DFT results

At the PBEsol on HSE06 geometries level, a carbon dopant on an oxygen site (C_O) in α-aluminum oxide (charge +3, spin 1/2, about C1 symmetry, nucleus: Al with 5 O at 1.85 to 1.97 Å and 1 C at 2.18 Å, 2.18 Å from the atom with the most spin) shows a ²⁷Al CQ of 5.03 MHz and a spin density integrated over the atom's Voronoi cell of 0.032 electrons.
At the DD-PBE0 on HSE06 geometries level, interstitial N in wurtzite AlN (P63mc) (charge +1, spin 1, about Cs symmetry, nucleus: Al with 4 N at 1.86 to 1.90 Å, 4.43 Å from the atom with the most spin, mean of 2 alike) shows a ²⁷Al CQ of -2.63 MHz and a spin density integrated over the atom's Voronoi cell of 0.003 electrons.